Calculated properties

Within MS1, Al3 As2 B1 P2 [Cmm2, No. 35] is found to have an electron effective mass of 0.25 m0.

Pd2Co8Ni [C2/m] was studied in PET-OMat-S (machine-learned potential), where its Voigt–Reuss–Hill shear modulus equals 79.23 GPa, its Hill Young's modulus EH equals 206.2 GPa, its VRH Poisson's ratio equals 0.301, its polycrystalline P-wave velocity equals 5.400 km s⁻¹, its polycrystalline shear wave velocity equals 2.882 km s⁻¹ and its Debye temperature from elastic wave velocities equals 421.5 K.

Within r2SCAN, O1 Sr1 [Pm-3m, No. 221] (at 15 GPa) (remark: doubtful) is found to have a hole eff. mass (directional harmonic avg.) of 0.802 m0.

Within LAK, Hg1 Mg1 Te4 Zn2 [Amm2, No. 38] is found to have an electron effective mass of 0.09 m0.

Within r2SCAN+rVV10, HfTaMoS6 [R3] is found to have a density of electronic states g(E) within roughly 0.2 eV on either side of the Fermi level of 0.135 states/eV per atom, a spin polarization P close to the Fermi level of 38.03 % and a highest spin magnetic moment among all atomic sites of 1.889 μ_B.

CuAl2-type FeSn2 (-2.4% biaxial strain in the (001) plane) was studied in r2SCAN+rVV10, where its net spin moment equals 0.61 μB per atom.

C3H3N7O3 [P-1, No. 2] was studied in LDA (remark: doubtful), where its electron effective mass equals 8.89 m0.

C1 Sn1 Y2 [P63/mmc, No. 194] (-3.6% uniaxial strain along [11-20]) was studied in r2SCAN+rVV10, where its density of electronic states g(E) within roughly 0.2 eV on either side of the Fermi level equals 0.343 states/eV per atom.

Within PET-OMat-S+D3(BJ) (machine-learned potential), Mg5 Mn2 Se3 Te4 [R3m, No. 160] is found to have a volume per atom of 29.2 Å³/atom.

Within LDA, SnS3 [P4/nmm] is found to have an elastic stiffness coefficient c33 of 63.35 GPa, an elastic stiffness coefficient c44 of 2.75 GPa and a VRH Poisson's ratio of 0.382.

Al1 Co1 Fe1 [P63/mmc, No. 194] was studied in MACE-MPA-0 (machine-learned potential) (remark: without LO-TO splitting), where its highest optical phonon frequency at Γ equals 366 cm⁻¹.

Within r2SCAN, Sc3Zn4Si4 [Immm] (-1.2% uniaxial strain along [010]) is found to have a volume per atom of 16.2 Å³/atom.